When Mo2TiSiC4 [P3m1] is calculated with DFT (r2SCAN), the elastic tensor component C33 is 345.9 GPa, the elastic tensor component C44 is 43.34 GPa, the Poisson's ratio (Hill) is 0.366, the longitudinal sound speed in the polycrystalline material is 7.386 km/s, the aggregate shear-wave velocity V_S is 3.396 km/s and the Θ_D (elastic) is 494.9 K.
When Nb3Ta2Mo2 [R-3m] is calculated with hybrid DFT (HSE06), the elastic tensor component C33 is 324.8 GPa, the elastic tensor component C44 is 74.67 GPa, the Poisson's ratio (Hill) is 0.415, the longitudinal sound speed in the polycrystalline material is 4.777 km/s, the aggregate shear-wave velocity V_S is 1.823 km/s and the Θ_D (elastic) is 239.0 K.
We ran DFT-PBEsol on CdAg2GeS4 [I-42m] and found that its elastic tensor component C33 is 83.16 GPa, its elastic tensor component C44 is 23.80 GPa, its Poisson's ratio (Hill) is 0.379, its longitudinal sound speed in the polycrystalline material is 4.286 km/s, its aggregate shear-wave velocity V_S is 1.892 km/s and its Θ_D (elastic) is 225.8 K.
When InSrBa2O [P4/mmm] is calculated with DFT-PBEsol, the elastic tensor component C33 is 64.55 GPa, the elastic tensor component C44 is 26.43 GPa, the Poisson's ratio (Hill) is 0.258, the longitudinal sound speed in the polycrystalline material is 3.521 km/s, the aggregate shear-wave velocity V_S is 2.011 km/s and the Θ_D (elastic) is 213.4 K.
When MoTa8 [I4/mmm] is calculated with DFT-PBEsol, the elastic tensor component C33 is 324.7 GPa, the elastic tensor component C44 is 71.03 GPa, the Poisson's ratio (Hill) is 0.345, the longitudinal sound speed in the polycrystalline material is 4.371 km/s, the aggregate shear-wave velocity V_S is 2.128 km/s and the Θ_D (elastic) is 274.9 K.
We ran DFT-PBEsol on Zn4Ag4Au [I4/mmm] and found that its elastic tensor component C33 is 118.4 GPa, its elastic tensor component C44 is 59.00 GPa, its Poisson's ratio (Hill) is 0.407, its longitudinal sound speed in the polycrystalline material is 3.754 km/s, its aggregate shear-wave velocity V_S is 1.488 km/s and its Θ_D (elastic) is 201.6 K.
When NbW2Ge2 [P4/mbm] is calculated with DFT-PBEsol, the elastic tensor component C33 is 295.2 GPa, the elastic tensor component C44 is 128.6 GPa, the Poisson's ratio (Hill) is 0.350, the longitudinal sound speed in the polycrystalline material is 4.931 km/s, the aggregate shear-wave velocity V_S is 2.366 km/s and the Θ_D (elastic) is 316.7 K.
We ran DFT (r2SCAN) on Cu3LuP2 [P-3m1] and found that its elastic tensor component C33 is 157.0 GPa, its elastic tensor component C44 is 35.03 GPa, its Poisson's ratio (Hill) is 0.382, its longitudinal sound speed in the polycrystalline material is 4.499 km/s, its aggregate shear-wave velocity V_S is 1.964 km/s and its Θ_D (elastic) is 271.2 K.
We ran DFT-PBEsol on HfO2 [P42/nmc] and found that its elastic tensor component C33 is 321.6 GPa, its elastic tensor component C44 is 24.29 GPa and its Poisson's ratio (Hill) is 0.345. As measured, HfO2 (phase not stated) has a Poisson's ratio of 0.25 (bulk value).
We ran DFT-PBEsol on yttrium(III) chloride [P6_3/m] and found that its elastic tensor component C33 is 83.80 GPa, its elastic tensor component C44 is 36.24 GPa, its Poisson's ratio (Hill) is 0.275, its longitudinal sound speed in the polycrystalline material is 4.362 km/s, its aggregate shear-wave velocity V_S is 2.430 km/s and its Θ_D (elastic) is 283.2 K.
We ran DFT (r2SCAN) on Cd4STe3 [R3m] and found that its elastic tensor component C33 is 73.40 GPa, its elastic tensor component C44 is 12.34 GPa, its Poisson's ratio (Hill) is 0.351, its longitudinal sound speed in the polycrystalline material is 3.391 km/s, its aggregate shear-wave velocity V_S is 1.626 km/s and its Θ_D (elastic) is 170.3 K.
When Nb8Ag [I4/mmm] is calculated with DFT-PBEsol, the elastic tensor component C33 is 260.9 GPa, the elastic tensor component C44 is 48.01 GPa, the Poisson's ratio (Hill) is 0.387, the longitudinal sound speed in the polycrystalline material is 5.148 km/s, the aggregate shear-wave velocity V_S is 2.213 km/s and the Θ_D (elastic) is 286.8 K.
We ran DFT-PBEsol on Mg2Ba2AsSbF2 [P4mm] and found that its elastic tensor component C33 is 54.72 GPa, its elastic tensor component C44 is 29.94 GPa, its Poisson's ratio (Hill) is 0.251, its longitudinal sound speed in the polycrystalline material is 4.084 km/s, its aggregate shear-wave velocity V_S is 2.354 km/s and its Θ_D (elastic) is 270.3 K.
We ran DFT-PBEsol on TiKRbCl6 [I-4] and found that its elastic tensor component C33 is 19.90 GPa, its elastic tensor component C44 is 8.95 GPa, its Poisson's ratio (Hill) is 0.281, its longitudinal sound speed in the polycrystalline material is 2.944 km/s, its aggregate shear-wave velocity V_S is 1.625 km/s and its Θ_D (elastic) is 181.2 K.
When Nb2WS6 [P-6m2] is calculated with GFN1-xTB (tight binding) (remark: doubtful: it relaxed to a cell whose proportions differ from the given one's by over 8%), the elastic tensor component C33 is 119.2 GPa, the elastic tensor component C44 is 4.47 GPa and the Poisson's ratio (Hill) is 0.349.
We ran DFT-PBEsol on NbTaInC [P-3m1] (on the lattice of NbVInC) and found that its elastic tensor component C33 is 409.5 GPa, its elastic tensor component C44 is 161.1 GPa, its Poisson's ratio (Hill) is 0.277, its longitudinal sound speed in the polycrystalline material is 6.103 km/s, its aggregate shear-wave velocity V_S is 3.389 km/s and its Θ_D (elastic) is 463.0 K.
We ran hybrid DFT (HSE06) on MgCdSe2 [P-4m2] (on the lattice of MgCdS2) and found that its elastic tensor component C33 is 89.33 GPa, its elastic tensor component C44 is 17.38 GPa, its Poisson's ratio (Hill) is 0.445, its longitudinal sound speed in the polycrystalline material is 4.442 km/s, its aggregate shear-wave velocity V_S is 1.404 km/s and its Θ_D (elastic) is 165.0 K.
We ran optB88-vdW on strontium zinc oxide [P4/mmm] and found that its elastic tensor component C33 is 164.5 GPa, its elastic tensor component C44 is 39.44 GPa, its Poisson's ratio (Hill) is 0.265, its longitudinal sound speed in the polycrystalline material is 5.776 km/s, its aggregate shear-wave velocity V_S is 3.266 km/s and its Θ_D (elastic) is 446.9 K.
We ran hybrid DFT (HSE06) on CoCaGe [P4/nmm] (external pressure of 6 GPa) and found that its elastic tensor component C33 is 132.5 GPa, its elastic tensor component C44 is 44.37 GPa, its Poisson's ratio (Hill) is 0.253, its longitudinal sound speed in the polycrystalline material is 5.716 km/s, its aggregate shear-wave velocity V_S is 3.289 km/s and its Θ_D (elastic) is 420.1 K.
We ran DFT (r2SCAN) on RhRbS2 [R-3m] and found that its elastic tensor component C33 is 98.41 GPa, its elastic tensor component C44 is 37.54 GPa, its Poisson's ratio (Hill) is 0.267, its longitudinal sound speed in the polycrystalline material is 4.990 km/s, its aggregate shear-wave velocity V_S is 2.814 km/s and its Θ_D (elastic) is 337.3 K.
We ran DFT-PBEsol on Pb3Cl4Br2 [P-3m1] and found that its elastic tensor component C33 is 43.99 GPa, its elastic tensor component C44 is 18.18 GPa, its Poisson's ratio (Hill) is 0.372, its longitudinal sound speed in the polycrystalline material is 3.048 km/s, its aggregate shear-wave velocity V_S is 1.378 km/s and its Θ_D (elastic) is 150.4 K.
We ran DFT-PBEsol on InNa3Cl6 [R-3] and found that its elastic tensor component C33 is 37.40 GPa, its elastic tensor component C44 is 11.84 GPa, its Poisson's ratio (Hill) is 0.315, its longitudinal sound speed in the polycrystalline material is 3.718 km/s, its aggregate shear-wave velocity V_S is 1.933 km/s and its Θ_D (elastic) is 220.2 K.
We ran DFT-PBEsol on InTi4As3 [P6_3/mmc] and found that its elastic tensor component C33 is 163.9 GPa, its elastic tensor component C44 is 94.60 GPa, its Poisson's ratio (Hill) is 0.274, its longitudinal sound speed in the polycrystalline material is 5.528 km/s, its aggregate shear-wave velocity V_S is 3.082 km/s and its Θ_D (elastic) is 391.1 K.
We ran DFT-PBEsol on Rb2SBr4 [I4/mmm] and found that its elastic tensor component C33 is 18.95 GPa, its elastic tensor component C44 is 6.53 GPa, its Poisson's ratio (Hill) is 0.255, its longitudinal sound speed in the polycrystalline material is 2.340 km/s, its aggregate shear-wave velocity V_S is 1.342 km/s and its Θ_D (elastic) is 133.9 K.